{"compound": "β-Si3N4", "system": "native silicon interstitial (Si_i), Q = -1, S = 1/2, point group ~Cs", "method": "r2SCAN on HSE06 geometries", "total nitrogen spin population [electrons]": 0.29, "total silicon spin population [electrons]": 0.70}